AM05 predicts that ordered W0.5Mo0.5N [P63/mmc, No. 194] (ε_biaxial = +0.75%, strain plane (0001) in the ordered-cell basis) has a density of states within about 0.4 eV of the Fermi energy of 0.424 states/eV per atom. PET-OMAD-S (machine-learned potential) predicts that N substituting for C in ScAlCO [R-3m] (1 in 8) has a substitutional energy of -2.39 eV. EAM (force field) predicts that the (010) surface of CoFe [Cmmm] (16.2 Å film) has a surface energy per unit area of 1.77 J/m^2. DFT-PBEsol predicts that a substitutional arsenic impurity at the tellurium site (As_{Te}) (next to 3 Sn) in Sn3Te8Zr [R-3m, No. 166] (12.5% As doping) has a cell length a of 7.928 Å, a c of 19.93 Å, an average distance from the impurity site to the 3 nearest atoms of 2.716 Å and a ΔV_atom/V_atom of -2.603 %. DFT-PBE gives the (100) face of AsFeLi [P4/nmm, No. 129] (slab thickness = 3.7 Å) (remark: doubtful) an E_vac − EF of 4.23 eV. DFT-PBE gives a substitutional fluorine impurity at the oxygen site (F_{O}) (next to 3 Mn) in Cd2Mn3O8 [P63mc, No. 186] (substitution level 1/16) a net magnetic moment of the simulation cell (spin only) of 19 μ_B and a maximum spin magnetic moment on a single atom of 3.045 μ_B. DFT (LDA) predicts that a (0001) slab of Co2Fe (thickness ≈ 12 Å, indexed as {111} in the underlying cubic cell) has an E_vac − EF of 5.44 eV. DFT-r2SCAN gives ordered K0.25Li0.75 [Fm-3m, No. 225] a volume per atom of 33.0 A^3/atom.